Calculated properties

hexagonal tantalum nitride (TaN) [P-6m2, hexagonal], cleavage through a sheet of Re on Ta sites in the (10-10) plane, WC prototype, Re coverage 2.95 nm⁻², i.e. 1 Re per 4 primitive in-plane cells, charge-neutral supercell, cut through an interplanar gap of 1.70 Å, one face N-terminated and the other Ta-terminated by RPBE on rescaled r2SCAN geometries (remark: not checked against measurements; may be of another magnetic state; the clean faces are a reconstruction, which may need heat to form) => change in relaxed ideal work of fracture per Re atom (energy at the new surface minus that in the bulk, negative if embrittling) -0.90 eV, relaxed (W_sep − W_sep,pure)/W_sep,pure -14.4 %, relaxed cleavage energy (sum over both faces) 2.50 J m⁻²